Task: estimate the DFT-LDA result for Ta2ReS4Se2 (space group P3m1).
Answer: DOS near E_F (about ±0.2 eV) 0.756 states/eV per atom, spin polarisation near the Fermi level 2.95 % and maximum atom-resolved spin moment 0.260 μB

Task: estimate the optB88-vdW result for A15 V3Ir (remark: doubtful).
Answer: DOS near E_F (about ±0.2 eV) 0.758 states/eV per atom

Task: estimate the r2SCAN meta-GGA result for K4 P2 Pd1 (space group R-3m, rhombohedral).
Answer: DOS near E_F (about ±0.2 eV) 0.930 states/eV per atom

Task: estimate the DFT-LDA result for WC-type MoC (+1.5% biaxial strain in (0001), no Poisson relaxation).
Answer: DOS near E_F (about ±0.2 eV) 0.216 states/eV per atom, Fermi-surface average of v_F 5.683 10⁵ m/s, total energy per atom referenced to zero strain 11.81 meV per atom and mean in-plane stress σ_∥ (positive = tensile) 12.69 GPa

Task: estimate the r2SCAN meta-GGA result for ZrNiZnSi2 (space group I-4m2).
Answer: DOS near E_F (about ±0.2 eV) 0.258 states/eV per atom, VRH shear modulus G 74.75 GPa, VRH-averaged elastic modulus E 193.2 GPa, elastic constant C11 245.0 GPa, elastic constant C12 99.31 GPa and elastic constant C13 112.5 GPa

Task: estimate the DFT (PBEsol) result for Mn2Fe3Co2Ni3 (space group P4/mmm).
Answer: DOS near E_F (about ±0.2 eV) 1.027 states/eV per atom, spin polarisation near the Fermi level 14.13 % and maximum atom-resolved spin moment 2.380 μB

Q: What does DFT (PBEsol) give for TiMoN (space group I41md) (-1% uniaxial strain along [110])?
A: The DOS near E_F (about ±0.2 eV) is 0.847 states/eV per atom, the total energy per atom referenced to zero strain is 1.041 meV per atom and the uniaxial normal stress (compression negative) is -2.579 GPa.

Task: estimate the vdW-DF-cx result for Cd5 Cu3 (space group I4mm, tetragonal).
Answer: DOS near E_F (about ±0.2 eV) 0.244 states/eV per atom

Q: What does DFT-LDA give for Cd1 Mg4 Pd3 (space group R-3m, rhombohedral) (keeping the Mg4Pd3Zn lattice)?
A: The DOS near E_F (about ±0.2 eV) is 0.352 states/eV per atom.

Q: What does HSE06 hybrid DFT give for Cd2 P1 Pb2 Sb3 (space group C2, monoclinic) (keeping the Cd2Ge2Sb3P lattice)?
A: The DOS near E_F (about ±0.2 eV) is 0.357 states/eV per atom.

Q: What does DFT-LDA give for RuCu2O5 (space group I4mm) (-1.6% biaxial strain in the (001) plane)?
A: The DOS near E_F (about ±0.2 eV) is 0.224 states/eV per atom.

Q: What does DFT (PBEsol) give for Pd1 Pt1 Ru6 (space group Fm-3m, cubic)?
A: The DOS near E_F (about ±0.2 eV) is 1.065 states/eV per atom.

Q: What does DFT (PBEsol) give for CoPtPd2 (space group Pmmm)?
A: The DOS near E_F (about ±0.2 eV) is 1.167 states/eV per atom, the Fermi-surface average of v_F is 3.003 10⁵ m/s, the spin polarisation near the Fermi level is -48.30 %, the VRH shear modulus G is 87.49 GPa, the VRH-averaged elastic modulus E is 232.6 GPa and the maximum atom-resolved spin moment is 2.073 μB.

Q: What does r2SCAN meta-GGA give for H3 K1 Pt1 (space group P63/mmc, hexagonal) (keeping the KPdH3 lattice) (remark: doubtful)?
A: The DOS near E_F (about ±0.2 eV) is 0.083 states/eV per atom.

Task: estimate the DFT (PBEsol) result for Ge1 Os4 P3 Sr2 (space group Amm2, orthorhombic) (at 12 GPa).
Answer: DOS near E_F (about ±0.2 eV) 0.386 states/eV per atom

Task: estimate the DFT-LDA result for Ni5 Pu1 (space group P6/mmm, hexagonal).
Answer: DOS near E_F (about ±0.2 eV) 2.391 states/eV per atom, spin polarisation near the Fermi level 79.23 % and maximum atom-resolved spin moment 4.316 μB